DFT results

Task: estimate the PBE+D3(BJ) result for a 2D form of monoclinic NbS4W (space group Cm) (3L).
Answer: vacuum work function 5.91 eV

Task: estimate the r²SCAN result for a B2 AlCo(110) slab (film 6.0 angstroms in thickness).
Answer: vacuum work function 4.88 eV

Task: estimate the PBE+U result for a 2D form of tetragonal CuO2Sn (space group P4mm) (1 ML) (remark: doubtful).
Answer: vacuum work function 5.22 eV

Task: estimate the r²SCAN result for an orthorhombic AsGaNiPd(100) slab (space group Pmn21) (film 3.5 angstroms in thickness).
Answer: vacuum work function 4.56 eV

Q: What does GGA-PBE give for a (001)-cut slab of CTa (thickness t ≈ 11 Å)?
A: The vacuum work function is 3.60 eV.

Q: What does GGA-PBE give for a (110) film of RuNi (about 9 Å thick ({100} on the underlying cubic axes), with Al for the outermost Ru)?
A: The vacuum work function is 4.40 eV.

Task: estimate the GGA-PBEsol result for a 2D form of Ge4S3Se4Te (remark: doubtful).
Answer: vacuum work function 5.55 eV

Q: What does GGA-PBEsol give for a rhombohedral C2CrTa(10-10) slab (space group R-3m) (film 5.3 angstroms in thickness)?
A: The vacuum work function is 4.50 eV.

Task: estimate the GGA-PBEsol result for a tetragonal HfNi2Si2(100) slab (space group I4/mmm) (film 7.4 angstroms in thickness).
Answer: vacuum work function 4.76 eV

Q: What does r²SCAN give for an orthorhombic CoScSi(010) slab (space group Pnma) (film 7.9 angstroms in thickness)?
A: The vacuum work function is 4.17 eV.

Task: estimate the GGA-PBE result for a monoclinic AlIn6(100) slab (space group C2/m) (film 11.7 angstroms in thickness).
Answer: vacuum work function 3.86 eV

Task: estimate the GGA-PBE result for a tetragonal CaGe2Pd2(100) slab (space group I4/mmm) (film 8.7 angstroms in thickness).
Answer: vacuum work function 4.03 eV